{"compound": "Au2 Cu1 Te4 V1", "space_group": "P-42m, no. 111", "method": "PET-MAD-S 1.6 (machine-learned potential)", "formation energy [eV/atom]": -0.24}
{"compound": "CsCl-type IrAl", "system": "-2.25% strain along the [001] axis, no transverse cell relaxation", "method": "PET-OMat-S (machine-learned potential)", "lowest optical phonon at the zone centre (negative if imaginary) [cm⁻¹]": 292.9}
{"compound": "BaPbF6", "space_group": "R-3m", "method": "PET-MAD-S 1.6 (machine-learned potential)", "formation energy [eV/atom]": -2.98}
{"compound": "Au2 Cs3 I1", "space_group": "P4/mmm, no. 123", "method": "DFT (r2SCAN)", "remark": "without LO-TO splitting", "highest zone-center phonon frequency [cm-1]": 80}
{"compound": "Ag2 Al2 Ga1 Ni1 Ti3", "space_group": "Amm2, no. 38", "method": "DFT (PBEsol)", "density of states within about 0.2 eV of the Fermi level [states/eV per atom]": 0.765, "shear modulus (Hill average) [GPa]": 53.90, "Young's modulus (Hill average) [GPa]": 142.3, "Poisson's ratio (Hill average)": 0.320, "longitudinal speed of sound in a polycrystal [km/s]": 5.581, "transverse speed of sound in a polycrystal [km/s]": 2.871}
{"compound": "Ga1 In1 Mg1 Se2 Te2", "space_group": "C2, no. 5", "method": "r2SCAN+rVV10", "volume [Å³/atom]": 29.9}
{"compound": "Ba1 Ca1 Ga1 Ir1", "space_group": "R3m, no. 160", "method": "TM", "remark": "doubtful: it includes the strain energy of another functional's geometry", "formation energy [eV/atom]": -0.34}
{"compound": "Mg4ZrSnO8", "space_group": "P2/m", "method": "SOGGA", "bulk modulus [GPa]": 142}